Within r²SCAN with HSE06 band edges, P vacancy in MgSiAsP (Cc) (remark: further charges may be stable) is found to have a charge-state transition level (+3/+1) referenced to the VBM of 0.16 eV, a charge-state transition level (+3/+1) under the CBM of 1.70 eV, a charge-state transition level (+1/0) referenced to the VBM of 0.94 eV, a charge-state transition level (+1/0) under the CBM of 0.92 eV, a charge-state transition level (0/−1) referenced to the VBM of 1.26 eV and a charge-state transition level (0/−1) under the CBM of 0.60 eV. full-Heusler MnRh2Ge(100) surface (a half layer of MnGe termination above 2 Rh) was studied in r²SCAN, where its sphere-integrated magnetic moment of the topmost manganese atoms equals 4.23 μB and its sphere-integrated magnetic moment of the topmost rhodium atoms equals 0.28 μB. rock salt EuS(110) surface (EuS termination above EuS) was studied in r²SCAN+rVV10, where its change in distance of the outermost Eu atoms from the slab midplane on relaxation equals -0.11 Å and its change in distance of the outermost S atoms from the slab midplane on relaxation equals -0.03 Å. Within r²SCAN with HSE06 band edges, Zr2BaF10 (No. 15) (remark: only lower bounds) is found to have a p-type limit of E_F − E_V of 1.17 eV and an n-type pinning energy below the conduction band minimum of 0.64 eV.